First-principles data

Crystal & Space group & System & Functional & Result \\
\hline
GaAl2As3 & Cc & - & r2SCANh & ε$_{s}$ 11 \\
rutile germanium dioxide & P4$_{2}$/mnm, tetragonal & - & DD-RSH-CAM with spin-orbit coupling & calculated difference between the lowest direct and fundamental band gaps (E$_{dir}$ − E$_{g}$) in DD-RSH-CAM 0.00 eV \\
Cu1 In1 Mg1 Te3 & C222$_{1}$, orthorhombic & temperature: 300 & Boltzmann equation in r2SCAN & κ$_{l}$,avg (300 K, phonon BTE, r2SCAN) 6.40 W/(m·K); lowest directional κ$_{L}$ at 300 K (r2SCAN, phonon BTE) 5.31 W/(m·K); r2SCAN Boltzmann-transport lattice thermal conductivity anisotropy (highest/lowest direction) at 300 K 1.35; average phonon broadening relative to mode frequency at 300 K from the BTE with the r2SCAN functional 1.38 %; proportion of κ$_{L}$ due to wave-like phonon tunnelling at 300 K (Boltzmann equation, r2SCAN) 1.60 % \\
C3 Hf2 Zr1 & P$\bar{3}$m1, trigonal & - & r2SCAN, Reuss's bound at 300 K & Reuss bulk modulus K$_{R}$ at 300 K (r2SCAN) 233.5 GPa \\
Na7 O6 Sb1 & R3, rhombohedral & - & r2SCANh & calculated energy band gap 3.4 eV \\
Pd12 Te1(0001) slab & R$\bar{3}$, rhombohedral & - & PBEsol & work function φ 5.2 eV \\
Al1 Ge1 Se3 & R$\bar{3}$, rhombohedral & - & r2SCAN+D4 & E$_{form}$ -0.6 eV atom⁻¹ \\
Al10 O19 Si2 & Pm, monoclinic & - & r2SCAN+rVV10 & net magnetic moment μ 0.0 μB/atom \\